Computed values

double perovskite La2NiRuO6 | r2SCAN+U | local magnetic moment on Ni 1.66 Bohr magnetons | local magnetic moment on Ru -1.09 Bohr magnetons
YTiAs [P4/nmm, no. 129] | r²SCAN | local magnetic moment on Y 0.17 Bohr magnetons | local magnetic moment on Ti 0.11 Bohr magnetons
Pd3Pt5 [R-3m] | r²SCAN | local magnetic moment on Pd 0.09 Bohr magnetons
TiMnNi2Pt2Al2 [P-4m2, no. 115] | r²SCAN | local magnetic moment on Ti 0.15 Bohr magnetons | local magnetic moment on Mn 3.90 Bohr magnetons | local magnetic moment on Ni 0.44 Bohr magnetons | local magnetic moment on Pt 0.13 Bohr magnetons
V2MoSn [P4/mmm, no. 123] | r²SCAN | local magnetic moment on V 0.40 Bohr magnetons | local magnetic moment on Mo -0.19 Bohr magnetons
Sr4Mg [I4/mmm, no. 139] | r²SCAN | local magnetic moment on Mg 0.06 Bohr magnetons
CuNiMnTe3 [P21/m] | r2SCAN+rVV10 | local magnetic moment on Cu -0.04 Bohr magnetons | local magnetic moment on Ni -0.48 Bohr magnetons | local magnetic moment on Mn 3.85 Bohr magnetons
Cs2VBr5Cl [Fmm2, no. 42] | r2SCAN+U+rVV10 | local magnetic moment on V 1.02 Bohr magnetons